- aqueous reaction H3PO4 + Si(OH)3(OSiF2(OSi(OH)3)) → SiF2(OSi(OH)3)(OP(O)(OH)2) + Si(OH)4, 1 M undissociated species in pure water, implicit solvent only: ωB97M-V/C-PCM//B3LYP-D4 (remark: checked against only a few measurements) ΔrG(25 °C) 18.0 kJ mol⁻¹
- reaction of HF with SiF(CH2SiH3)3 in water to give SiH3(CH3) and SiF2(CH2SiH3)2, 1 M undissociated species in pure water, implicit solvent only: ωB97M-V/SMD//B3LYP-D4 (remark: checked against only a few measurements; the continuum hydrates HF too weakly) ΔrG(25 °C) -131.1 kJ mol⁻¹, electronic energy of reaction -123.4 kJ mol⁻¹
- aqueous-phase reaction between H2O and Nb(O)(OH)2(NHNb(O)(OH)2) producing Nb(O)(OH)2(NH2) and Nb(O)(OH)3, 1 M undissociated species in pure water, implicit solvent only: ωB97M-V/SMD//B3LYP-D4 (remark: checked against only a few measurements) ΔrG(25 °C) -62.0 kJ mol⁻¹, electronic energy of reaction -50.3 kJ mol⁻¹
- aqueous reaction HF + H4O6Si4 (SMILES O1[SiH]2O[SiH]3O[SiH]1O[SiH](O2)O3) → H5FO6Si4 (SMILES O[SiH]1O[SiH]2O[SiH](F)O[SiH](O1)O2), 1 M undissociated species in pure water, implicit solvent only: ωB97M-V/SMD//B3LYP-D4 (remark: checked against only a few measurements; the continuum hydrates HF too weakly) ΔrG(25 °C) -80.1 kJ mol⁻¹, electronic energy of reaction -110.4 kJ mol⁻¹
- reaction of CH3C(O)OOH with SiHF(GeH3)2 in water to give CH3COOH and SiHF(GeH3)(OGeH3), 1 M undissociated species in pure water, implicit solvent only: r2SCAN-D4/SMD//B3LYP-D4 (remark: checked against only a few measurements) ΔrG(25 °C) -440.4 kJ mol⁻¹
- reaction of HF with SiHF2(SiH3) in water to give SiF3(SiH3) and H2, 1 M undissociated species in pure water, implicit solvent only: r2SCAN-D4/SMD//B3LYP-D4 (remark: checked against only a few measurements; the continuum hydrates HF too weakly) ΔrG(25 °C) -129.6 kJ mol⁻¹
- aqueous reaction H3PO4 + [BF2(OH)(OSiH3)]⁻ → [P(O)(OH)2(OBF2(OH))]⁻ + SiH3(OH), 1 M undissociated species in pure water, implicit solvent only: PBE0-D3(BJ)/SMD//B3LYP-D4 (remark: checked against only a few measurements) ΔrG(25 °C) -24.5 kJ mol⁻¹
- reaction of H2O2 with In(OH)2(SbH2)(H2O) in water to give H2O and In(OH)2(OSbH2)(H2O), 1 M undissociated species in pure water, implicit solvent only: ωB97M-V/C-PCM//B3LYP-D4 (remark: checked against only a few measurements) ΔrG(25 °C) -270.0 kJ mol⁻¹
- the aqueous reaction HF + GeHF2(SiH3) → GeHF3 + SiH4, undissociated molecules at 1 mol/L in pure water, no explicit solvent: r2SCAN-D4/SMD//B3LYP-D4 (remark: checked against only a few measurements; the continuum hydrates HF too weakly) ΔrG(25 °C) -47.9 kJ mol⁻¹
- reaction of Br2 with Al(OH)2(SbH2)(H2O) in water to give SbH2Br and AlBr(OH)2(H2O), 1 M undissociated species in pure water, implicit solvent only: DLPNO-CCSD(T)/CBS//B3LYP-D4 plus ωB97M-V/SMD solvation (remark: checked against only a few measurements) ΔrG(25 °C) -306.7 kJ mol⁻¹
- H3PO4 + SiF2(OH)(OSiF3) → SiF3(OP(O)(OH)2) + SiF2(OH)2 in water, 1 M undissociated species in pure water, implicit solvent only: LC-ωPBE-D3(BJ)/SMD//B3LYP-D4 (remark: checked against only a few measurements) ΔrG(25 °C) 13.4 kJ mol⁻¹
- HF + Y(OH)2(OYF2(H2O))(H2O) = YF3(H2O) + Y(OH)3(H2O) (aqueous, left to right), 1 M undissociated species in pure water, implicit solvent only: LC-ωPBE-D3(BJ)/SMD//B3LYP-D4 (remark: checked against only a few measurements; the continuum hydrates HF too weakly) ΔrG(25 °C) -34.5 kJ mol⁻¹
- reaction of CH3C(O)OOH with SiH(OH)(GeH3)2 in water to give CH3COOH and Si(OH)2(GeH3)2, 1 M undissociated species in pure water, implicit solvent only: DLPNO-CCSD(T)/CBS//B3LYP-D4 plus ωB97M-V/SMD solvation (remark: checked against only a few measurements) ΔrG(25 °C) -444.6 kJ mol⁻¹
- aqueous reaction H13FSi9 (SMILES F[Si]12[SiH2][SiH]3[SiH2][SiH]([SiH2][SiH]1[SiH2]3)[SiH2]2) + H2O2 → H13FOSi9 (SMILES F[Si]12O[SiH]3[SiH2][SiH]([SiH2][SiH]([SiH2]3)[SiH2]1)[SiH2]2) + H2O, 1 M undissociated species in pure water, implicit solvent only: LC-ωPBE-D3(BJ)/SMD//B3LYP-D4 (remark: checked against only a few measurements) ΔrG(25 °C) -498.6 kJ mol⁻¹
- the aqueous reaction NH3 + Sn(OH)2(CH3)(OSn(OH)2(CH3)) → Sn(OH)2(CH3)(NH2) + Sn(OH)3(CH3), undissociated molecules at 1 mol/L in pure water, no explicit solvent: ωB97M-V/SMD//B3LYP-D4 (remark: checked against only a few measurements) ΔrG(25 °C) 19.4 kJ mol⁻¹, electronic energy of reaction 45.8 kJ mol⁻¹
- the aqueous reaction HF + GeH(GeH3)2(SiH3) → GeF(GeH3)2(SiH3) + H2, undissociated molecules at 1 mol/L in pure water, no explicit solvent: DLPNO-CCSD(T)/CBS//B3LYP-D4 plus ωB97M-V/SMD solvation (remark: checked against only a few measurements; the continuum hydrates HF too weakly) ΔrG(25 °C) -12.0 kJ mol⁻¹
- the aqueous reaction H2O + SiH2(OH)(AsH2) → SiH2(OH)2 + AsH3, undissociated molecules at 1 mol/L in pure water, no explicit solvent: ωB97M-V/C-PCM//B3LYP-D4 (remark: checked against only a few measurements) ΔrG(25 °C) -87.2 kJ mol⁻¹
- reaction of H2O2 with GeH2(GeH3)2 in water to give H2O and GeH(OH)(GeH3)2, 1 M undissociated species in pure water, implicit solvent only: PBE0-D3(BJ)/SMD//B3LYP-D4 (remark: checked against only a few measurements) ΔrG(25 °C) -346.7 kJ mol⁻¹
- reaction of HF with SnH3(SiH3) in water to give SiH3F and SnH4, 1 M undissociated species in pure water, implicit solvent only: PBE0-D3(BJ)/SMD//B3LYP-D4 (remark: checked against only a few measurements; the continuum hydrates HF too weakly) ΔrG(25 °C) -72.4 kJ mol⁻¹
- aqueous-phase reaction between HF and SiF3(CH(SiH3)2) producing SiF4 and SiH3(CH2SiH3), 1 M undissociated species in pure water, implicit solvent only: PBE0-D3(BJ)/SMD//B3LYP-D4 (remark: checked against only a few measurements; the continuum hydrates HF too weakly) ΔrG(25 °C) -88.4 kJ mol⁻¹
- reaction of Si(OH)3(OCH3) with HF in water to give CH3OH and SiF(OH)3, 1 M undissociated species in pure water, implicit solvent only: DLPNO-CCSD(T)/CBS//B3LYP-D4 plus ωB97M-V/SMD solvation (remark: checked against only a few measurements; the continuum hydrates HF too weakly) ΔrG(25 °C) -43.6 kJ mol⁻¹
- H2O2 + Ga(OH)2(OGaF2(H2O))(H2O) = GaF2(OOH)(H2O) + Ga(OH)3(H2O) (aqueous, left to right), 1 M undissociated species in pure water, implicit solvent only: DLPNO-CCSD(T)/CBS//B3LYP-D4 plus ωB97M-V/SMD solvation (remark: checked against only a few measurements) ΔrG(25 °C) 47.7 kJ mol⁻¹
- reaction of HF with Ge(OH)2(GeH3)2 in water to give GeH4 and GeF(OH)2(GeH3), 1 M undissociated species in pure water, implicit solvent only: ωB97M-V/SMD//B3LYP-D4 (remark: checked against only a few measurements; the continuum hydrates HF too weakly) ΔrG(25 °C) -57.6 kJ mol⁻¹, electronic energy of reaction -48.8 kJ mol⁻¹
- the aqueous reaction HBr + In(OH)2(PH2)(H2O) → PH3 + InBr(OH)2(H2O), undissociated molecules at 1 mol/L in pure water, no explicit solvent: LC-ωPBE-D3(BJ)/SMD//B3LYP-D4 (remark: checked against only a few measurements) ΔrG(25 °C) -80.6 kJ mol⁻¹
- reaction of HCl with GeH2(GeH3)2 in water to give GeHCl(GeH3)2 and H2, 1 M undissociated species in pure water, implicit solvent only: PBE0-D3(BJ)/SMD//B3LYP-D4 (remark: checked against only a few measurements) ΔrG(25 °C) -49.4 kJ mol⁻¹
- aqueous reaction HF + H2F2O2Si2 (SMILES F[Si]1(F)O[SiH2]O1) → SiF3(OSiH2OH), 1 M undissociated species in pure water, implicit solvent only: ωB97M-V/C-PCM//B3LYP-D4 (remark: checked against only a few measurements) ΔrG(25 °C) -126.9 kJ mol⁻¹
- reaction of H2O with GeH(GeH3)2(SiH3) in water to give H2 and Ge(OH)(GeH3)2(SiH3), 1 M undissociated species in pure water, implicit solvent only: ωB97M-V/C-PCM//B3LYP-D4 (remark: checked against only a few measurements) ΔrG(25 °C) 9.4 kJ mol⁻¹
- reaction of H2O2 with GeHF3 in water to give H2O and GeF3(OH), 1 M undissociated species in pure water, implicit solvent only: ωB97M-V/C-PCM//B3LYP-D4 (remark: checked against only a few measurements) ΔrG(25 °C) -350.4 kJ mol⁻¹
- H3PO4 + Si(OH)2(OSiH3)2 → Si(OH)2(OSiH3)(OP(O)(OH)2) + SiH3(OH) in water, 1 M undissociated species in pure water, implicit solvent only: ωB97M-V/C-PCM//B3LYP-D4 (remark: checked against only a few measurements) ΔrG(25 °C) 17.2 kJ mol⁻¹
- the aqueous reaction H2O + H6O10Si6 (SMILES O[Si]12O[SiH]3O[SiH]4O[SiH](O3)O[SiH](O[SiH](O4)O1)O2) → H8O11Si6 (SMILES O[SiH]1O[SiH]2O[SiH](O1)O[SiH]1O[SiH](O2)O[Si](O)(O)O1), undissociated molecules at 1 mol/L in pure water, no explicit solvent: LC-ωPBE-D3(BJ)/SMD//B3LYP-D4 (remark: checked against only a few measurements) ΔrG(25 °C) 16.9 kJ mol⁻¹
- aqueous-phase reaction between H2O2 and Nb(O)(OH)2(ONb(O)(OH)2) producing Nb(O)(OH)3 and Nb(O)(OH)2(OOH), 1 M undissociated species in pure water, implicit solvent only: ωB97M-V/C-PCM//B3LYP-D4 (remark: checked against only a few measurements) ΔrG(25 °C) 17.7 kJ mol⁻¹
- aqueous-phase reaction between H2O and Hf(NH2)3(NHHf(NH2)3) producing Hf(NH2)4 and Hf(OH)(NH2)3, 1 M undissociated species in pure water, implicit solvent only: DLPNO-CCSD(T)/CBS//B3LYP-D4 plus ωB97M-V/SMD solvation (remark: checked against only a few measurements) ΔrG(25 °C) -71.0 kJ mol⁻¹